First-principles data

crystal, space group, case, functional, remark, spin polarization ratio near the Fermi energy [%]
Sr₂RuNbO₆, P4/mmm, -2% [110] uniaxial strain, PW91, doubtful, -45.23